Q: What does HSE12 give for La2RhNiB2N2 (P-4m2)?
A: The calculated energy band gap is 0.00 eV.

Task: estimate the HSE result for orthorhombic BaPbZr₂O₆ (Pmm2).
Answer: calculated lowest direct bandgap 4.885 eV